Calculated properties

Within LDA on r2SCAN+rVV10 geometries, a freestanding HfO$_{2}$ thin film with (111) surfaces and 5 cation layers derived from the cubic P$\bar{4}$3m structure (with 1 HF taken up on each face per 44 Å² cell) (remark: not checked against measurements; the film left that phase as it relaxed, and what it became depends on the search) is found to have an excess energy per surface area (mean of both faces, relative to the crystal and free HF at 0 K) of 0.465 J/m² and an energy relative to the bulk monoclinic (P21/c) phase and free HF at 0 K of 256.7 meV per cation.
Within r2SCAN+rVV10, a free-standing (101) slab of polar orthorhombic (Pca21) Hf$_{0.5}$Zr$_{0.5}$O$_{2}$ with 8 cation layers (polar axis c, Hf and Zr in alternate planes, at -3% biaxial strain, bare, faces named by its polarization as cut) (remark: not checked against measurements; the film left that phase as it relaxed, and what it became depends on the search) is found to have an excess energy per surface area (mean of both faces, relative to the equally strained crystal) of 2.098 J/m², an energy relative to the bulk monoclinic (P21/c) phase without strain of 684.8 meV per cation and a vacuum level at the polarization's positive face minus that at its negative face of -0.18 eV.